* SiC [P-4m2], -0.5% biaxial strain in the (001) plane: GFN1-xTB (tight binding) density of states within about 0.2 eV of the Fermi level 0.343 states/eV per atom, energy relative to the unstrained cell 0.181 meV/atom, mean in-plane stress, positive in tension -0.834 GPa
* rhombohedral ScKSSe [R3m]: PBEsol energy of formation -1.71 eV per atom
* K2MnCl4Br2 [I4/mmm], +2.4% uniaxial strain along [001], other dimensions held: PBEsol largest spin moment on one atom 2.881 μB, magnetocrystalline anisotropy (positive for an easy axis) -0.035 meV/atom, magnetocrystalline anisotropy per volume (positive for an easy axis) -0.211 MJ/m³, orbital moment of the most magnetic element -0.004 μB, energy relative to the unstrained cell 0.771 meV/atom, uniaxial stress, positive in tension 0.501 GPa
* rhombohedral Ga2CuPt4La [R-3m]: PBEsol density of states within about 0.2 eV of the Fermi level 0.396 states/eV per atom
* monoclinic Ga2InTe4 [Pm]: LDA theoretical band gap 0.00 eV
* orthorhombic In2Ir [Fddd], +3% biaxial strain parallel to (001), zero out-of-plane strain: HSE06 density of states within about 0.4 eV of the Fermi level 0.428 states/eV per atom, energy relative to the unstrained cell 29.93 meV/atom, mean in-plane stress, positive in tension 7.475 GPa
* Ag5Se2Cl [C2/m]: PET-OMat-S (machine-learned potential) energy of formation -0.18 eV per atom
* orthorhombic CoMoNbTi [Imm2]: PBEsol bulk modulus 202 GPa